According to optB86b-vdW, SnTe5 (P2/m) has an elongation of the equilibrium morphology of 1.001, a Wulff shape flatness of 1.13, a Wulff area fraction of the main facet family of 17 %, an average surface energy of the equilibrium crystal shape of 0.37 J m⁻², an energy of formation for a particle 5 nanometres in size of 0.033 eV per atom and an ECS sphericity of 0.95.
According to PBEsol, a (10$\bar{1}$0)-oriented surface of Bi$_{6}$SbO$_{12}$ (R$\bar{3}$) has a specific surface energy of 0.40 J m⁻².
According to DD-RSH-CAM with spin-orbit coupling, AlAsO$_{3}$ (R$\bar{3}$) has a theoretical lowest direct band-to-band transition energy minus band gap in DD-RSH-CAM of 0.70 eV.
According to r2SCAN, Mn$_{2}$Ti (P6$_{3}$/mmc) has a density of 6.13 g/cc, an energy above the lowest-energy combination of other phases of -44 meV/atom, a cohesive energy (E$_{coh}$) of 3.84 eV per atom and an electronic DOS g(E$_{F}$) of 0.56 per eV per atom.
At the r2SCAN+rVV10 level, CrGa31Sb24As8 (Cm) shows a theoretical band gap of 0.00 eV.
According to r2SCAN, AlPd$_{2}$Mg (P4/mmm) has a density of 7.31 g/cc, an energy above the lowest-energy combination of other phases of -7 meV/atom, a cohesive energy (E$_{coh}$) of 4.21 eV per atom and an electronic DOS g(E$_{F}$) of 0.35 per eV per atom.
At the r2SCAN level, a (1 0 0)-oriented surface of NiV$_{6}$Si (Pm$\bar{3}$) shows a specific surface energy of 2.56 J m⁻².
At the RPBE level, a (10$\bar{1}$0)-oriented surface of Ta$_{5}$Ge$_{3}$B (P6$_{3}$/mcm) shows an oxygen adsorption energy calculated with the RPBE functional of -1.80 eV.
At the B3LYP level, ScBi$_{15}$La$_{16}$O$_{48}$ (R3) shows a formation enthalpy of -2.50 eV per atom.
At the r2SCAN+rVV10 level, In$_{4}$CdSb$_{4}$Se (R3m) shows a density of 5.64 g/cc, an energy above the lowest-energy combination of other phases of 18 meV/atom and a cohesive energy (E$_{coh}$) of 2.87 eV per atom.
According to r2SCAN, Ta4VSi3 (I4/mcm) has a magnetic moment of 0.00 Bohr magnetons per atom.
At the r2SCAN level, a (1 0 0)-oriented surface of AlMoZr (Amm2) shows a DFT-r2SCAN H$_{2}$O adsorption energy of -0.99 eV, a DFT-r2SCAN NH$_{3}$ adsorption energy of -1.24 eV and a ΔE$_{ad}$(H$_{2}$O) − ΔE$_{ad}$(NH$_{3}$) from DFT with r²SCAN of 0.244 eV.
According to RPBE, the (0001) surface of Mg2ScCr3S8 (R-3m) has a CO adsorption energy (RPBE) of -0.56 eV, a H$_{2}$O adsorption energy (RPBE) of -1.04 eV and a CO adsorption energy minus H$_{2}$O adsorption energy using the RPBE functional of 0.48 eV.
At the r2SCAN level, the (11-21) surface of Zr2TaB6 (P6/mmm) (remark: on (11−21), next to B, Ta and Zr) shows an energy of dissociatively adsorbed H$_{2}$ with adjacent fragments, using the r²SCAN functional of -0.65 eV.
According to r2SCAN, Nd$_3$AlC (Pm-3m, no. 221) (remark: 4f moments left out) has a magnetic moment of 0.00 Bohr magnetons per atom.
According to r2SCAN, Fe$_{2}$CrB$_{4}$ (Immm) has a maximum atomic magnetic moment μ$_{max}$ of 1.65 μB, a μ$_{0M}$ of 0.00 T, an absolute spin polarisation at the Fermi level of 0.00 % and an energy advantage of parallel spin alignment over the best alternative arrangement of -12 meV per magnetic atom.
According to r2SCAN+rVV10, Ta$_{4}$TiS$_{10}$ (R3m) has an elongation of the equilibrium morphology of 1, a Wulff area fraction of the main facet family of 69 % and an average surface energy of the equilibrium crystal shape of 0.40 J m⁻².
According to r2SCAN+rVV10, Pt3TlAs (P4/nmm) has a formation enthalpy of -0.12 eV per atom.
According to r2SCAN+U, NiTeO$_{4}$ (P2$_{1}$/c) has a magnetic moment of 0.00 Bohr magnetons per atom.
According to PBEsol, SrBi3 (Pm-3m) has a density of 9.58 g/cc, an energy above the lowest-energy combination of other phases of -17 meV/atom and an electronic DOS g(E$_{F}$) of 0.43 per eV per atom.
At the r2SCAN level, Na3CuCl4 (Pmn21) shows a self-trapped hole (STH) level above E$_{v}$ of 1.20 eV and a self-trapping energy E$_{ST}$ of a hole of 0.58 eV.
According to r2SCAN, oldhamite (CaS) has a density of 2.60 g/cc, an energy above the lowest-energy combination of other phases of -399 meV/atom and a cohesive energy (E$_{coh}$) of 4.98 eV per atom. Experiment gives it a density of 2.59 g/cm³ (cubic, 298 K) and a cohesive energy of 228 kcal/mol (298 K).
According to r2SCAN+rVV10, a (0 1 0)-oriented surface of NbCu$_{2}$NaS$_{4}$ (Ama2) has a specific surface energy of 0.20 J m⁻².
At the HSE06 level, YGd$_{3}$O$_{6}$ (Ia$\bar{3}$) shows a theoretical band gap of 5.28 eV.